Task: estimate the HSEsol result for ordered Mg0.4Zn0.4Cd0.2O (Imm2, no. 44) (remark: doubtful: it includes the strain energy of another functional's geometry).
Answer: energy of mixing from Mg2Zn3O5 and Mg2Cd3O5 in the Imm2 structure 5.755 meV/atom